* 5-fold site of α-AlF3(01-12), reaction Al(acac)* + F* + Hacac(g) → Al(acac)2* + HF(g) at a top Al atom (originally bonded to 5 F), lateral cell area of 1.92 nm²: r2SCAN+rVV10 (remark: not checked against measurements; a state may be metastable) reaction energy of ligand uptake 0.32 eV
* β-ZrF4(100) with one added ZrF4 unit, reaction Zr(CH3)3* + F* + Al(CH3)3(g) → Zr(CH3)4* + AlF(CH3)2(g) at the added Zr atom (originally bonded to 6 F), 1.54 nm² cell: HSE06-D3(BJ)//r2SCAN+rVV10 (remark: not checked against measurements) reaction energy of ligand uptake 0.72 eV
* amorphous Al2O3 with 7.2 F/nm², reaction Al(C2H5)2* + F* + C2H6(g) → Al(C2H5)3* + HF(g) at a top Al atom (originally bonded to 2 O and 2 F), lateral cell area of 1.11 nm²: RPBE//r2SCAN+rVV10 (remark: not checked against measurements; a state may be metastable; one patch of a glass that a learned potential made; the surface is metastable, as it has a lower form) reaction energy of ligand uptake 3.45 eV
* amorphous-state ZrF4, reaction Zr(CH3)* + F* + CH4(g) → Zr(CH3)2* + HF(g) at a top Zr atom (originally bonded to 6 F), lateral cell area of 1.39 nm²: HSE06-D3(BJ)//r2SCAN+rVV10 (remark: not checked against measurements; one site of one small amorphous model) reaction energy of ligand uptake 2.29 eV
* Cl-terminated (-111) surface of monoclinic HfO2 with 9.2 Cl atoms per nm², reaction Hf* + NH3(g) → Hf(NH3)* at a top Hf atom (originally bonded to 4 O and 3 Cl), lateral cell area of 1.31 nm²: ωB97M-V//r2SCAN+rVV10 (remark: not checked against measurements; includes the strain of a crowded layer; may include a rearrangement of the surface) reaction energy of ligand uptake -1.40 eV
* fluorinated ZnO(10-10) in the wurtzite structure, 11.9×10¹⁴ F/cm², reaction ZnCl* + F* + SiCl4(g) → ZnCl2* + SiFCl3(g) at a top Zn atom (originally bonded to 4 F and 1 O), lateral cell area of 1.34 nm²: r2SCAN+rVV10 (remark: not checked against measurements; a state may be metastable; the surface is metastable, as it has a lower form) reaction energy of ligand uptake -0.98 eV
* MnCl2(10-14), reaction Mn* + TMEDA(g) → Mn(TMEDA)* (TMEDA = tetramethylethylenediamine) at a top Mn atom (originally bonded to 5 Cl), 1.58 nm² cell: RPBE//r2SCAN+rVV10 (remark: not checked against measurements) reaction energy of ligand uptake -0.10 eV
* LaF3(0001) facet, reaction La(C2H5)2* + F* + Zn(C2H5)2(g) → La(C2H5)3* + ZnF(C2H5)(g) at a top La atom (originally bonded to 9 F), lateral cell area of 1.33 nm²: ωB97M-V//r2SCAN+rVV10 (remark: not checked against measurements; a state may be metastable) reaction energy of ligand uptake 3.32 eV
* fluorinated anatase TiO2(101), with 10.3 F per nm², reaction Ti(hfac)3* + F* + Hhfac(g) → Ti(hfac)4* + HF(g) at a top Ti atom (originally bonded to 4 O and 2 F), 1.16 nm² cell: HSE06-D3(BJ)//r2SCAN+rVV10 (remark: not checked against measurements; a state may be metastable; crowded by its periodic images) reaction energy of ligand uptake 0.89 eV
* fluorine-terminated m-HfO2(-111) with a F surface density of 18.3 nm⁻², reaction Hf(NMe2)2* + F* + HNMe2(g) → Hf(NMe2)3* + HF(g) at a top Hf atom (originally bonded to already come out onto the surface, 6.3 Å from its site, and has 6 F), rebuilt surface, 1.31 nm² simulation cell: RPBE//r2SCAN+rVV10 (remark: not checked against measurements; the surface has many rebuilt forms, and lower ones may exist; the surface is metastable, as it has a lower form) reaction energy of ligand uptake 1.21 eV
* GaF3(01-12) plus one GaF3 unit, reaction GaCl* + F* + SiCl4(g) → GaCl2* + SiFCl3(g) at the added Ga atom (originally bonded to 6 F), lateral cell area of 2.01 nm²: HSE06-D3(BJ)//r2SCAN+rVV10 (remark: not checked against measurements) reaction energy of ligand uptake -0.70 eV
* LiF(100) facet, reaction Li* + F* + HCOOH(g) → Li(HCOO)* + HF(g) at a top Li atom (originally bonded to 5 F), lateral cell area of 1.18 nm²: r2SCAN+rVV10 (remark: not checked against measurements) reaction energy of ligand uptake 0.59 eV
* amorphous HfF4, reaction Hf(C2H5)* + F* + C2H6(g) → Hf(C2H5)2* + HF(g) at a top Hf atom (originally bonded to 6 F), 1.39 nm² cell: RPBE//r2SCAN+rVV10 (remark: not checked against measurements; one site of one small amorphous model) reaction energy of ligand uptake 2.84 eV